DFT results

We ran HSE06 on K2TeS3 (potassium trithiotellurite) [Cc, no. 9] and found that its theoretical minimum vertical band gap is 3.299 eV.
When PbCdSn2Te4 [C2/m] is calculated with PBEsol, the formation energy is -0.3 eV/atom.